wurtzite ZnO (space group P63mc), Ag on Zn's site next to Sn on Zn's site, charge +2, spin 1/2, about C1 symmetry, nucleus: Zn with 4 O at 1.94 to 2.00 Å, 3.05 Å from the atom with the most spin / DFT-HSE06 (remark: the isotropic part lacks core polarization) / principal ⁶⁷Zn hyperfine value (smallest in size) -7.71 MHz / principal ⁶⁷Zn hyperfine value (middle in size) -8.47 MHz / principal ⁶⁷Zn hyperfine value (largest in size) -12.1 MHz